Task: estimate the DFT-PBEsol result for hexagonal Ta6CN5 (No. 187).
Answer: lowest optical phonon at the zone centre (negative if imaginary) 72.98 cm⁻¹, resistivity from phonons at 300 K (in the basal plane) 16.11 μΩ cm, resistivity from phonons at 300 K (along c) 169.0 μΩ cm, electron-phonon coupling constant λ 0.201 and electrons' mean free path at 300 K 12.14 nm

Q: What does DFT-PBEsol give for cubic ordered Mg0.75Hg0.25S (No. 215) (4 GPa)?
A: The lowest optical phonon at the zone centre (negative if imaginary) is 42.80 cm⁻¹, the mean lattice thermal conductivity at 300 K is 3.139 W/(m K) and the mean lattice thermal conductivity at 300 K with a single isotope of each element is 3.172 W/(m K).

Task: estimate the DFT-HSE06 result for trigonal PbRuTeO6 (No. 149) (2.5 GPa).
Answer: lowest optical phonon at the zone centre (negative if imaginary) 76.97 cm⁻¹

Q: What does SevenNet-l3i5 (machine-learned potential) give for tetragonal CdSn4Te5 (No. 79)?
A: The lowest optical phonon at the zone centre (negative if imaginary) is 20.06 cm⁻¹.

Q: What does DFT-PBEsol give for orthorhombic TaRh (No. 62)?
A: The lowest optical phonon at the zone centre (negative if imaginary) is 75.90 cm⁻¹, the electron-phonon coupling constant λ is 0.373 and the electrons' mean free path at 300 K is 4.660 nm.

Task: estimate the DFT-r2SCAN result for ZrCoPtZn (F-43m) (on the lattice of ZrCoNiZn).
Answer: lowest optical phonon at the zone centre (negative if imaginary) 183.9 cm⁻¹

Q: What does DFT-r2SCAN give for orthorhombic Ba3Sr4O7 (No. 71) (uniaxially strained by -3.6% along [001], zero transverse strain)?
A: The lowest optical phonon at the zone centre (negative if imaginary) is 56.88 cm⁻¹, the mean electronic relative permittivity is 3.728 and the long-wavelength refractive index (mean over directions) is 1.931.

Task: estimate the DFT-PBEsol result for rhombohedral Cd4Zn3S6Se (No. 160) (+1% (0001) biaxial strain, out-of-plane dimension fixed).
Answer: lowest optical phonon at the zone centre (negative if imaginary) 25.13 cm⁻¹

Q: What does PET-OMat-S (machine-learned potential) give for hexagonal CSi3 (No. 187) (under biaxial strain of +0.75% in the (0001) plane)?
A: The lowest optical phonon at the zone centre (negative if imaginary) is -31.92 cm⁻¹.

Task: estimate the PET-OMat-S (machine-learned potential) result for tetragonal BaMg2Cu2 (No. 139) (-0.75% uniaxial strain parallel to [001]).
Answer: lowest optical phonon at the zone centre (negative if imaginary) 90.79 cm⁻¹

Q: What does AM05 give for tetragonal LiSr2AgO4 (No. 123) (+1.5% uniaxial strain parallel to [001])?
A: The lowest optical phonon at the zone centre (negative if imaginary) is 99.55 cm⁻¹.

Q: What does DFT-HSE06 give for trigonal MgCd3SeTe3 (No. 156) (+1.5% uniaxial strain parallel to [11-20])?
A: The lowest optical phonon at the zone centre (negative if imaginary) is 25.94 cm⁻¹.

Q: What does SevenNet-l3i5 (machine-learned potential) give for trigonal NaScCdCl6 (No. 143)?
A: The lowest optical phonon at the zone centre (negative if imaginary) is 37.18 cm⁻¹.

Q: What does rVV10 give for orthorhombic H2HgNCl (No. 51) (+1% uniaxial strain parallel to [010])?
A: The lowest optical phonon at the zone centre (negative if imaginary) is 41.95 cm⁻¹.

Q: What does WC give for B2 AuMg (No. 221) (+2.25% (001) biaxial strain, out-of-plane dimension fixed)?
A: The lowest optical phonon at the zone centre (negative if imaginary) is 193.8 cm⁻¹.

Q: What does DFT-r2SCAN give for chalcopyrite CuBSe2 (No. 122)?
A: The lowest optical phonon at the zone centre (negative if imaginary) is 78.00 cm⁻¹.